Compound & Space group & Theory & Plasma frequency along a [eV] & Plasma frequency along b [eV] & Plasma frequency along c [eV] & Highest plasma frequency of any direction [eV] \\
\hline
Y$_3$InTe$_2$ & Immm, No. 71 & r2SCAN+rVV10 & 2.76 & 2.72 & 2.08 & 2.76 \\